Computed values

Task: estimate the DD-PBE0 on HSE06 geometries result for a Sb_Ge-Vac_Ge pair in alpha-Ge (at the measured lattice, charge -1, spin 1, about C3v symmetry, nucleus: Ge with 4 Ge at 2.45 to 2.46 Å, 4.24 Å from the atom with the most spin, mean of 3 alike) (remark: the ground state is unsure; probably depends on the cell's size; the isotropic part lacks core polarization).
Answer: isotropic component of the germanium-73 hyperfine tensor -2.03 MHz and ⁷³Ge axial hyperfine parameter b (defined by A∥ = a + 2b) -0.67 MHz

Q: What does DFT-HSE06 give for an Au_Si center in zinc blende Si0.5Ge0.5 (an ordered alloy, charge 0, spin 1/2, about Cs symmetry, nucleus: Ge with 3 Si at 2.35 to 2.43 Å and 1 Au at 2.47 Å, 3.9 Å from the atom with the most spin) (remark: not the lowest state that a search found; the ground state is unsure; sensitive to the k-mesh; rough, as it's sensitive to the k-mesh; the isotropic part lacks core polarization)?
A: The isotropic component of the germanium-73 hyperfine tensor is 25.1 MHz and the ⁷³Ge axial hyperfine parameter b (defined by A∥ = a + 2b) is 5.18 MHz.

Task: estimate the r²SCAN on HSE06 geometries result for a Mn_Ge center in argutite (GeO2) (charge -1, spin 2, about D2h symmetry, nucleus: Ge with 6 O at 1.81 to 1.92 Å, 3.45 Å from the atom with the most spin, mean of 4 alike) (remark: the isotropic part lacks core polarization).
Answer: isotropic component of the germanium-73 hyperfine tensor -4.16 MHz and ⁷³Ge axial hyperfine parameter b (defined by A∥ = a + 2b) -0.10 MHz